First-principles data

| Crystal | Case | Functional | Remark | E$_a$ (from the adsorbed state) [eV] | Relative TS energy (separated reactants = 0) [eV] | Activation energy of the reverse reaction starting from the adsorbed products [eV] |
|---|---|---|---|---|---|---|
| low-quartz SiO$_2$ (0001) surface covered with geminal silanols at 9.7 OH groups per nm² | etch step (*O)SiCl3 + HCl(g) → *OH + SiCl4(g) (HCl breaking the last Si-O back bond; once the site has reacted with 1 HCl), 1.44 nm² surface cell | HSE06-D3(BJ)//r2SCAN+rVV10 with a ωB97M-V cluster correction | r2SCAN+rVV10 missed its lab check on barriers; a higher saddle may lie on the way | 2.39 | 2.05 | 2.50 |